First-principles data

At the rev-vdW-DF2 level, cyclo[C(C(C)(CH$_2$))CCHC(CH$_2$)CHCH]* → cyclo[C(C(C)(CH$_2$))CCC(CH$_2$)CHCH]* + H* on Ru(10-15) shows a r(C···H) of the scissile bond in the transition structure of 1.61 angstrom, a magnitude of the imaginary frequency at the transition state in the rigid-slab approximation of 848 1/cm, a net Bader charge on the adsorbate in the activated complex of -1.63 e and a zero-point energy correction to the forward activation energy of -0.14 eV.

According to rev-vdW-DF2, the reaction cyclo[CCCH2CHCHCCHCH]* + O* → cyclo[CCCHCHCCHCHCH]* + OH* on Rh(111) has a r(C···H) of the scissile bond in the transition structure of 1.40 angstrom, a length of the forming H-O bond in the transition state of 1.27 angstrom, a magnitude of the imaginary frequency at the transition state in the rigid-slab approximation of 1530 1/cm, a net Bader charge on the adsorbate in the activated complex of -1.06 e and a zero-point energy correction to the forward activation energy of -0.15 eV.

According to rev-vdW-DF2, CCCHCHCCHO(ads) → CCCHCHCCO(ads) + H(ads) on the Mo(111) surface has a r(C···H) of the scissile bond in the transition structure of 1.48 angstrom, a magnitude of the imaginary frequency at the transition state in the rigid-slab approximation of 741 1/cm, a net Bader charge on the adsorbate in the activated complex of -3.17 e and a zero-point energy correction to the forward activation energy of -0.15 eV.

According to rev-vdW-DF2, the reaction CCH$_2$CH$_2$CCCH$_2$CHC* + O* → CCH$_2$CH$_2$CCCHCHC* + OH* on the Ir(111) surface (remark: a much lower path may exist) has a r(C···H) of the scissile bond in the transition structure of 1.32 angstrom, a length of the forming H-O bond in the transition state of 1.27 angstrom, a magnitude of the imaginary frequency at the transition state in the rigid-slab approximation of 1250 1/cm, a net Bader charge on the adsorbate in the activated complex of -1.26 e and a zero-point energy correction to the forward activation energy of -0.16 eV.